When C40 NbSi2 in P6222 is calculated with PW91, the density of states within about 0.2 eV of the Fermi level is 0.390 states/eV per atom.
We ran PBE on the (110) surface of TaTiSi4 in F222 (6.2 Å film) and found that its density of states within about 0.2 eV of the Fermi level is 0.645 states/eV per atom.
We ran PBEsol on the (11-20) surface of Ge5Si3C2 in R3m (5.4 Å film) and found that its density of states within about 0.2 eV of the Fermi level is 0.394 states/eV per atom.
We ran PBE+D3(BJ) on CuSnO2 in P4mm and found that its density of states within about 0.2 eV of the Fermi level is 0.445 states/eV per atom and its mean Fermi velocity is 3.187 10⁵ m/s.
When HfPtS2Te2 in Pm, monoclinic is calculated with LDA, the density of states within about 0.2 eV of the Fermi level is 0.197 states/eV per atom.
When a slab cut parallel to the (001) plane of tantalum disilicide (TaSi2) (about 8 Å thick) is calculated with r2SCAN+D3(BJ), the density of states within about 0.2 eV of the Fermi level is 0.355 states/eV per atom.
When AlB2-type tantalum diboride(11-20) surface (9.3 Å film) is calculated with LDA+SOC, the density of states within about 0.2 eV of the Fermi level is 0.284 states/eV per atom.
When CoFePt in Imm2, orthorhombic is calculated with PBEsol, the density of states within about 0.2 eV of the Fermi level is 1.122 states/eV per atom, the mean Fermi velocity is 2.729 10⁵ m/s, the spin polarisation near the Fermi level is -62.40 % and the largest spin moment on one atom is 2.700 μB.
We ran optB86b-vdW on WGe2 in I4/mmm and found that its density of states within about 0.2 eV of the Fermi level is 0.296 states/eV per atom and its mean Fermi velocity is 4.596 10⁵ m/s.
When B1 indium nitride is calculated with PBE+D3 (remark: doubtful), the density of states within about 0.2 eV of the Fermi level is 0.017 states/eV per atom.
When the (001) surface of Pt2Mo-type VNi2 in Immm (7.5 Å film) is calculated with PBEsol, the density of states within about 0.2 eV of the Fermi level is 1.417 states/eV per atom.
When CN2Nb3(11-20) surface in P-6m2, hexagonal (7.5 Å film) is calculated with r2SCAN+D3(BJ), the density of states within about 0.2 eV of the Fermi level is 0.573 states/eV per atom.
When FeNiPt(11-20) surface in P3m1, trigonal (5.3 Å film) is calculated with r2SCAN, the density of states within about 0.2 eV of the Fermi level is 0.782 states/eV per atom, the spin polarisation near the Fermi level is -51.87 % and the largest spin moment on one atom is 3.217 μB.
When D019 Fe3Ga(0001) surface in P63/mmc, hexagonal (8.2 Å film) is calculated with r2SCAN, the density of states within about 0.2 eV of the Fermi level is 0.721 states/eV per atom, the spin polarisation near the Fermi level is -45.79 % and the largest spin moment on one atom is 2.753 μB.
We ran revPBE on the (001) surface of AuIn2Sn2 in C2/m (12.7 Å film) and found that its density of states within about 0.2 eV of the Fermi level is 0.501 states/eV per atom.
We ran PBE on bct indium(001) surface (4.6 Å film) (remark: doubtful) and found that its density of states within about 0.2 eV of the Fermi level is 0.820 states/eV per atom.
We ran PBEsol on a slab cut parallel to the (10-10) plane of Hg2Na (about 14 Å thick, with Al for the outermost Hg) (remark: doubtful) and found that its density of states within about 0.2 eV of the Fermi level is 0.445 states/eV per atom.
We ran LDA on the (100) surface of MgAlB4 in Immm (6.1 Å film) and found that its density of states within about 0.2 eV of the Fermi level is 0.282 states/eV per atom.
We ran PBE on NiSiTi(001) surface in P4/nmm, tetragonal (18.6 Å film) and found that its density of states within about 0.2 eV of the Fermi level is 0.543 states/eV per atom.
When a sheet of Fe4SeTe3 in Amm2 (1 layer) is calculated with PBE+D3(BJ) (remark: doubtful), the density of states within about 0.2 eV of the Fermi level is 0.456 states/eV per atom and the spin polarisation near the Fermi level is -7.25 %.
When BaMoS3(10-10) surface in P63/mmc, hexagonal (17.3 Å film) is calculated with PBEsol, the density of states within about 0.2 eV of the Fermi level is 0.460 states/eV per atom, the spin polarisation near the Fermi level is 69.55 % and the largest spin moment on one atom is 0.843 μB.
We ran LDA on β-tin-type indium antimonide(100) surface (8.7 Å film) and found that its density of states within about 0.2 eV of the Fermi level is 0.402 states/eV per atom.
We ran PBE+D3(BJ) on CuI2O2Sr2 in I4/mmm, tetragonal and found that its density of states within about 0.2 eV of the Fermi level is 0.151 states/eV per atom.
We ran LDA on BaCoNiAs2 in I-4m2 and found that its density of states within about 0.2 eV of the Fermi level is 1.040 states/eV per atom, its spin polarisation near the Fermi level is -13.39 % and its largest spin moment on one atom is 0.391 μB.
When the (100) surface of TiW2 in Fmmm (7.8 Å film) is calculated with PBE, the density of states within about 0.2 eV of the Fermi level is 0.968 states/eV per atom.
When Cd3Pd(111) surface in Pm-3m, cubic (4.8 Å film) is calculated with PBEsol (remark: doubtful), the density of states within about 0.2 eV of the Fermi level is 0.352 states/eV per atom.
When MoW(001) surface in P21/m, monoclinic (10.4 Å film) is calculated with AM05, the density of states within about 0.2 eV of the Fermi level is 0.736 states/eV per atom.
We ran PBEsol on Al3Cu2Ni(10-10) surface in P-3m1, trigonal (14.3 Å film) and found that its density of states within about 0.2 eV of the Fermi level is 0.263 states/eV per atom.
We ran WC on a slab cut parallel to the (0001) plane of zinc (Zn) (about 7 Å thick, with Ag for the outermost Zn) (remark: doubtful) and found that its density of states within about 0.2 eV of the Fermi level is 0.253 states/eV per atom.
We ran LDA on a slab cut parallel to the (100) plane of nickel monosilicide (NiSi) (about 8 Å thick, with Al for the outermost Si) and found that its density of states within about 0.2 eV of the Fermi level is 0.544 states/eV per atom.
When Mo2W(11-20) surface in P-3m1, trigonal (11.2 Å film) is calculated with PBE (remark: doubtful), the density of states within about 0.2 eV of the Fermi level is 0.740 states/eV per atom.
We ran PBE on a slab cut parallel to the (110) plane of NiW (about 9 Å thick, with Ru for the outermost W) and found that its density of states within about 0.2 eV of the Fermi level is 1.052 states/eV per atom.